{"formula": "AlB2-type yttrium diboride", "sg": "P6/mmm, no. 191", "case": "point defect C_B, substituted fraction x = 1/16", "xc": "PBE", "density of states within about 0.4 eV of the Fermi level [states/eV per atom]": 0.311}
{"formula": "Hf₈Al₃Ge", "sg": "P422, no. 89", "case": "point defect In_Al (site 2 of 3), substituted fraction x = 1/6", "xc": "revPBE", "density of states within about 0.4 eV of the Fermi level [states/eV per atom]": 0.799}
{"formula": "WMo₃Co₄", "sg": "P6̄m2, no. 187", "case": "point defect Pt_Co (next to 6 Co, 3 Mo and 3 W), doped with 25% platinum", "xc": "r2SCAN", "remark": "doubtful", "density of states within about 0.4 eV of the Fermi level [states/eV per atom]": 1.012, "net spin moment of the cell [μB]": 3.566, "largest spin moment on one atom [μB]": 1.441}
{"formula": "C15 HfNi₂", "case": "point defect Zr_Hf, substituted fraction x = 1/8", "xc": "r2SCAN", "density of states within about 0.4 eV of the Fermi level [states/eV per atom]": 0.694}
{"formula": "CaTaO₃", "sg": "Pm3̄m, no. 221", "xc": "PBE", "density of states within about 0.4 eV of the Fermi level [states/eV per atom]": 0.233}
{"formula": "Ti2NbCN2", "sg": "Imm2", "case": "P substituting for N (site 2 of 2), 10% P", "xc": "optB88-vdW", "density of states within about 0.4 eV of the Fermi level [states/eV per atom]": 0.418}
{"formula": "Ag₄LiZn₃", "sg": "Im3̄m, no. 229", "xc": "r2SCAN", "density of states within about 0.4 eV of the Fermi level [states/eV per atom]": 0.279}
{"formula": "Ga3PAsSb", "sg": "P3m1", "case": "Bi substituting for Sb, 1 in 4", "xc": "PBEsol", "density of states within about 0.4 eV of the Fermi level [states/eV per atom]": 0.069}
{"formula": "hexagonal diamond tin", "xc": "LDA", "density of states within about 0.4 eV of the Fermi level [states/eV per atom]": 0.105}
{"formula": "orthorhombic Co2C", "sg": "Pnnm", "case": "N substituting for C, under +3.6% of biaxial strain in the (001) plane, 25% N", "xc": "PBEsol", "remark": "doubtful", "density of states within about 0.4 eV of the Fermi level [states/eV per atom]": 0.981}
{"formula": "PbSiGe2", "sg": "Cm", "xc": "RPBE", "density of states within about 0.4 eV of the Fermi level [states/eV per atom]": 0.143}
{"formula": "CrFeB₈", "sg": "P2/m, no. 10", "xc": "r2SCAN", "density of states within about 0.4 eV of the Fermi level [states/eV per atom]": 0.173}
{"formula": "WMoTe₄", "case": "point defect Sb_Mo in a sheet, substituted fraction x = 1/6", "xc": "r2SCAN+rVV10", "density of states within about 0.4 eV of the Fermi level [states/eV per atom]": 0.288}
{"formula": "LiFe2ZnAs2", "sg": "P4mm", "case": "In substituting for Li, 1 in 4", "xc": "r2SCAN", "density of states within about 0.4 eV of the Fermi level [states/eV per atom]": 0.557}
{"formula": "TaNbN2", "sg": "P-6m2", "case": "Hf substituting for Ta, 1 in 8", "xc": "PBE", "remark": "doubtful", "density of states within about 0.4 eV of the Fermi level [states/eV per atom]": 0.176}
{"formula": "CaMgNi₄", "sg": "F4̄3m, no. 216", "xc": "LAK", "density of states within about 0.4 eV of the Fermi level [states/eV per atom]": 0.876}
{"formula": "IrPtGeSi", "sg": "Pm, no. 6", "case": "point defect Zn_Pt (10-fold site), 12.5% Zn-doped, at a (001) biaxial strain of -1.5% (ordered structure's axes)", "xc": "PBE", "density of states within about 0.4 eV of the Fermi level [states/eV per atom]": 0.227}
{"formula": "TaWMoN₃", "sg": "R3, no. 146", "xc": "r2SCAN", "density of states within about 0.4 eV of the Fermi level [states/eV per atom]": 0.476}
{"formula": "Au5CuSn6", "sg": "P-3m1", "xc": "r2SCAN", "density of states within about 0.4 eV of the Fermi level [states/eV per atom]": 0.312}
{"formula": "Si₈C₇Ge", "sg": "Pm, no. 6", "xc": "PBEsol", "density of states within about 0.4 eV of the Fermi level [states/eV per atom]": 0.078}
{"formula": "SnGe₃", "sg": "P4̄m2, no. 115", "case": "point defect V_Ge[0] (next to 2 Ge and 2 Sn), 32-atom simulation cell", "xc": "PBEsol", "density of states within about 0.4 eV of the Fermi level [states/eV per atom]": 0.251}
{"formula": "pyrite-type rhodium ditelluride", "case": "point defect P_Te, substituted fraction x = 1/16", "xc": "PBEsol", "density of states within about 0.4 eV of the Fermi level [states/eV per atom]": 0.586}
{"formula": "PbGe", "sg": "F4̄3m, no. 216", "case": "point defect Al_Pb, doped with 6.25% aluminum", "xc": "PBE", "density of states within about 0.4 eV of the Fermi level [states/eV per atom]": 0.217}
{"formula": "W₃Mo₂Si₁₀", "sg": "C2/m, no. 12", "xc": "PBE", "density of states within about 0.4 eV of the Fermi level [states/eV per atom]": 0.123}
{"formula": "MoGeSi", "sg": "Cmcm, no. 63", "case": "point defect W_Mo, doped with 8.33% tungsten", "xc": "PBEsol", "density of states within about 0.4 eV of the Fermi level [states/eV per atom]": 0.195}
{"formula": "AgW3", "sg": "Fm-3m", "xc": "r2SCAN", "density of states within about 0.4 eV of the Fermi level [states/eV per atom]": 0.942}
{"formula": "Co₄Pd₃", "sg": "C2/m, no. 12", "xc": "PBEsol", "remark": "doubtful: the average over energy may be far from the value at the Fermi level itself, and can even change the other way", "density of states within about 0.4 eV of the Fermi level [states/eV per atom]": 1.010, "spin polarisation near the Fermi level [%]": -61.28}
{"formula": "Si5GeSn4", "sg": "R3m", "case": "P substituting for Si (site 4 of 5), 20% P", "xc": "r2SCAN", "remark": "doubtful", "density of states within about 0.4 eV of the Fermi level [states/eV per atom]": 0.184}
{"formula": "C11b Hf₂Cu", "case": "point defect Zr_Hf, substituted fraction x = 1/18", "xc": "PBE", "density of states within about 0.4 eV of the Fermi level [states/eV per atom]": 0.605}
{"formula": "Sn₃S₂Te₄", "case": "nanosheet", "xc": "PBEsol", "density of states within about 0.4 eV of the Fermi level [states/eV per atom]": 0.399}
{"formula": "Li₃Al₂", "sg": "R3̄m, no. 166", "xc": "rSCAN", "density of states within about 0.4 eV of the Fermi level [states/eV per atom]": 0.181}
{"formula": "Pt₅SSe₅Te₄", "sg": "Cm, no. 8", "case": "point defect Sb_Pt (next to 2 Se and 4 Te), doped with 10% antimony", "xc": "PBE", "density of states within about 0.4 eV of the Fermi level [states/eV per atom]": 0.324}